At the Boltzmann equation in PET-MAD (on a structure that the potential relaxed and DFT didn't) level, Bi2PtSe2S3 [P-3m1] (temperature: 300) shows a mean lattice thermal conductivity at 300 K by the Boltzmann equation in a learned potential of 8.70 W/(m K), a lattice thermal conductivity in its best direction at 300 K by the Boltzmann equation in a learned potential of 12.70 W/(m K), a lattice thermal conductivity in its worst direction at 300 K by the Boltzmann equation in a learned potential of 0.80 W/(m K), a ratio of the best direction's lattice thermal conductivity to the worst's at 300 K by the Boltzmann equation in a learned potential of 15.60, a mean lattice thermal conductivity with one isotope of each element at 300 K by the Boltzmann equation in a learned potential of 8.90 W/(m K) and a mean width of the phonons, as a share of their frequency, at 300 K by the Boltzmann equation in a learned potential of 2.4 %.

According to r2SCAN meta-GGA, GeTaS2 [P63/mmc] (wavelength: 633, thickness: 10) has a least plasma energy over polarisations of 2.54 eV, a reflectance at 633 nm of 43 %, a plasmonic quality −ε1/ε2 at 633 nm of 0.00, a lightness L* of 72, a redness a* of -2 and a yellowness b* of 9.

According to r²SCAN+rVV10, Ba(NO<sub>2</sub>)I [No. 62] has a net moment of 0.00 μB per atom.

At the r²SCAN+U level, Li2CrO2F [P-3m1] shows a calculated least direct gap of 3.38 eV.